According to r2SCAN+rVV10, the (114) surface of AgCuHgSnTe4 in I-4 has a surface energy γ of 0.46 J m⁻². At the r2SCAN level, Cs₁₆Hg₈I₇Br₂₄Cl (100) in Cm, no. 8 shows a surface energy γ of 0.09 J m⁻². At the r2SCAN level, Ru₂B₃ (101̄2) in P6₃/mmc, no. 194 shows a surface energy γ of 2.90 J m⁻². At the r2SCAN level, ZrTi₃As₄ (101̄0) in P3m1, no. 156 shows a surface energy γ of 1.17 J m⁻².